Simulation summary

Q: What does hybrid DFT (HSE06) give for BaTe₂O₆ in Cmcm, #63?
A: The calculated Eg^dir is 3.97 eV.